[transition-state theory on PBEsol with r2SCAN+rVV10's prefactor] single Ru adatom on Mg-substituted W(110) (Mg in 1/4 of the top layer) (remark: not checked against measurements; the added element's arrangement is assumed; the prefactor is assumed, and may be tenfold off): exchange rate per path with a surface atom at 25 °C = 6.9e-22 s⁻¹, exchange rate per path with a surface atom at 100 °C = 4.2e-15 s⁻¹, exchange rate per path with a surface atom at 250 °C = 2.2e-07 s⁻¹, exchange rate per path with a surface atom at 400 °C = 0.0043 s⁻¹
[transition-state theory on PBEsol with r2SCAN+rVV10's prefactor] a single Cu adatom on Mo(110) with Si in a quarter of its top layer (remark: not checked against measurements; the added element's arrangement is assumed; the prefactor is assumed, and may be tenfold off): exchange rate per path with a surface atom at 25 °C = 0.030 s⁻¹, exchange rate per path with a surface atom at 100 °C = 19 s⁻¹, exchange rate per path with a surface atom at 250 °C = 31000 s⁻¹, exchange rate per path with a surface atom at 400 °C = 1.8e+06 s⁻¹
[transition-state theory on r2SCAN+rVV10 with PBEsol's prefactor] single Cu adatom on Pb-substituted Ru(0001) (Pb in 1/4 of the top layer) (remark: not checked against measurements; the slab's magnetism may be an artefact; the added element's arrangement is assumed; the prefactor is assumed, and may be tenfold off): exchange rate per path with a surface atom at 25 °C = 7.7e-08 s⁻¹, exchange rate per path with a surface atom at 100 °C = 0.00075 s⁻¹, exchange rate per path with a surface atom at 250 °C = 26 s⁻¹, exchange rate per path with a surface atom at 400 °C = 8700 s⁻¹
[transition-state theory on PBEsol] one Ru adatom on surface-alloyed Cu(100) (top-layer atomic ratio Ru:Cu = 1:3) (remark: not checked against measurements; the added element's arrangement is assumed; the prefactor is assumed, and may be tenfold off): exchange rate per path with a surface atom at 25 °C = 790000 s⁻¹, exchange rate per path with a surface atom at 100 °C = 1.8e+07 s⁻¹, exchange rate per path with a surface atom at 250 °C = 6.5e+08 s⁻¹, exchange rate per path with a surface atom at 400 °C = 4.7e+09 s⁻¹
[transition-state theory on r2SCAN+rVV10 with RPBE's prefactor] single Mo adatom on Pt-substituted Co(0001) (Pt in 1/4 of the top layer) (remark: not checked against measurements; functionals disagree on its spin; the added element's arrangement is assumed; the prefactor is assumed, and may be tenfold off): exchange rate per path with a surface atom at 25 °C = 1.1e-06 s⁻¹, exchange rate per path with a surface atom at 100 °C = 0.0069 s⁻¹, exchange rate per path with a surface atom at 250 °C = 150 s⁻¹, exchange rate per path with a surface atom at 400 °C = 36000 s⁻¹
[transition-state theory on RPBE with r2SCAN+rVV10's prefactor] single Ru adatom on Ag-substituted Ta(110) (Ag in 1/4 of the top layer) (remark: not checked against measurements; the added element's arrangement is assumed; the prefactor is assumed, and may be tenfold off): exchange rate per path with a surface atom at 25 °C = 2.1e-11 s⁻¹, exchange rate per path with a surface atom at 100 °C = 9.2e-07 s⁻¹, exchange rate per path with a surface atom at 250 °C = 0.18 s⁻¹, exchange rate per path with a surface atom at 400 °C = 160 s⁻¹
[transition-state theory on r2SCAN+rVV10 with PBEsol's prefactor] isolated Co adatom on Pd(100) (remark: this method missed its lab check on barriers; the slab's magnetism may be an artefact; the prefactor is assumed, and may be tenfold off): exchange rate per path with a surface atom at 25 °C = 0.83 s⁻¹, exchange rate per path with a surface atom at 100 °C = 300 s⁻¹, exchange rate per path with a surface atom at 250 °C = 240000 s⁻¹, exchange rate per path with a surface atom at 400 °C = 9.9e+06 s⁻¹
[transition-state theory on RPBE with r2SCAN+rVV10's prefactor] isolated Ir adatom on Ir(111) with 0.25 ML of Zn substituted into the surface layer (remark: not checked against measurements; the added element's arrangement is assumed; the prefactor is assumed, and may be tenfold off): exchange rate per path with a surface atom at 25 °C = 9.2e-08 s⁻¹, exchange rate per path with a surface atom at 100 °C = 0.00072 s⁻¹, exchange rate per path with a surface atom at 250 °C = 20 s⁻¹, exchange rate per path with a surface atom at 400 °C = 5800 s⁻¹
[transition-state theory on RPBE with r2SCAN+rVV10's prefactor] isolated Ir adatom on Rh(100) (remark: the same calculation in r2SCAN+rVV10 missed its lab check on barriers; functionals disagree on its spin; the prefactor is assumed, and may be tenfold off): exchange rate per path with a surface atom at 25 °C = 0.034 s⁻¹, exchange rate per path with a surface atom at 100 °C = 20 s⁻¹, exchange rate per path with a surface atom at 250 °C = 29000 s⁻¹, exchange rate per path with a surface atom at 400 °C = 1.7e+06 s⁻¹
[transition-state theory on PBEsol with r2SCAN+rVV10's prefactor] a single Cu adatom on Al(100) (remark: the same calculation in r2SCAN+rVV10 missed its lab check on barriers; the prefactor is assumed, and may be tenfold off): exchange rate per path with a surface atom at 25 °C = 9.5e+06 s⁻¹, exchange rate per path with a surface atom at 100 °C = 1.3e+08 s⁻¹, exchange rate per path with a surface atom at 250 °C = 2.7e+09 s⁻¹, exchange rate per path with a surface atom at 400 °C = 1.4e+10 s⁻¹
[transition-state theory on r2SCAN+rVV10] homoepitaxial Au adatom on Au(100) (remark: this method missed its lab check on barriers; the prefactor is assumed, and may be tenfold off): exchange rate per path with a surface atom at 25 °C = 2.3e+07 s⁻¹, exchange rate per path with a surface atom at 100 °C = 2.3e+08 s⁻¹, exchange rate per path with a surface atom at 250 °C = 3.3e+09 s⁻¹, exchange rate per path with a surface atom at 400 °C = 1.4e+10 s⁻¹